DFT results

Crystal; System; Functional; Remark; F 1s XPS chemical shift vs. F on the O site (q = +1) [eV]
monoclinic HfO2; Lu–F complex (Lu_Hf–F_i), charge -2, atom: F with 2 Hf at 2.18 to 2.26 Å, 7 O at 2.31 to 2.79 Å and 1 Lu at 2.44 Å, part of the defect; HSE06 ΔSCF on r2SCAN geometries; such values missed their lab check, which had only other elements; -2.40